Compound  Space group  Method  Remark  ΔH_mix relative to RuSi (Pm-3m) and RuHf (Pm-3m) [meV atom⁻¹]
Ru2HfSi  P4/mmm  MS0  doubtful: the cell and its end members may not have kept one structure  3.210